Computed values

| crystal | symmetry | system | method | remark | result |
|---|---|---|---|---|---|
| Hf2VC3(1 0 0) slab | C2/m | slab thickness = 6.8 Å | PBE | - | mean distance to the nearest neighbour 2.159 Å; distance between the film's outermost nuclei 4.603 Å; shortest distance between two atoms 2.027 Å |
| Ti2CuAl(1 1 0) slab | Pmmm | slab thickness = 6.9 Å | r2SCAN | - | surface energy 1.89 J/m2 |
| InSbTe3 | R3m | sheet, 1 layer | PBE+D3(BJ) | - | cleavage energy 0.46 J/m2 |
| MnFeNi2 | I-4m2 | (100) surface, 5.2 Å film | PET-OMat-S (machine-learned potential) | not the ground state | surface energy 2.30 J/m2 |
| ordered Li2AuSi0.5Sn0.5 | R3m | neutral Au vacancy defect (11-fold site), 32 atoms per supercell | PBEsol | - | mean outward shift of the defect site's first shell of neighbours -0.042 Å; largest shift of a host atom 0.223 Å |
| titanium orthosilicate(0 1 0) slab | Cmmm | slab thickness = 15.6 Å | rigid-ion Morse (force field) | - | surface energy 1.72 J/m2 |
| CaZn2Sb2 | P-3m1 | Ga substituting for Zn, 1 in 12 | PBE | - | lattice constant a 4.522 Å; lattice constant c 7.438 Å; mean distance from the doped site to its 4 nearest neighbours 2.780 Å; change in volume per atom 0.675 % |
| MnP-type nickel monosilicide(0 0 1) slab | - | slab thickness = 5.6 Å | PBE | - | surface energy 1.79 J/m2 |
| WPb2(0001) slab | P6_222 | slab thickness = 7.6 Å | PBEsol | - | density of states within about 0.2 eV of the Fermi level 1.246 states/eV per atom |
| GaAlO3(10-11) slab | R-3 | slab thickness = 8.1 Å | LDA | - | ionization energy 7.50 eV |
| Cu3Sn(0001) slab | P6_3/mmc | slab thickness = 8.5 Å | WC | doubtful: it includes the strain energy of another functional's geometry | surface energy 1.12 J/m2 |
| Ga3PAs2 | P3m1 | Sn at the P position, 1-in-4 replacement | PBEsol | - | substitution energy 1.69 eV |
| NbWGe2Si2 | Cm | (010) surface, 6.6 Å film | PET-OMAD-S (machine-learned potential) | - | surface energy 2.33 J/m2 |
| lithium hexafluorophosphate | R-3 | Sb at the P position, 1-in-4 replacement | PET-MAD-S 1.6 (machine-learned potential) | - | substitution energy 1.96 eV |
| V2SnMoO8 | Immm | - | LDA | - | formation energy -2.38 eV/atom |
| FeGa2Te4 | P-42m | neutral Te vacancy defect, 28 atoms per supercell | PBEsol | not the ground state | density of states within about 0.4 eV of the Fermi level 0.541 states/eV per atom; spin polarisation near the Fermi level -48.07 %; net spin moment of the cell 15.41 μB; largest spin moment on one atom 3.053 μB |